When Pb(In) in InAgLi2Cl6 in R3 (1/4 substitution) is calculated with vdW-DF2, the computed max. energy gap near EF is 2.416 eV and the computed energy of the lowest unoccupied state relative to the highest occupied state is 0.000 eV.

We ran DFT-HSE06 on Sb(Te) in HgK2Te2 in Ibam (1/12 substitution) and found that its computed max. energy gap near EF is 0.901 eV, its computed energy of the lowest unoccupied state relative to the highest occupied state is 0.901 eV, its total spin moment per cell is 1 μB and its maximum spin magnetic moment on a single atom is 0.414 μB.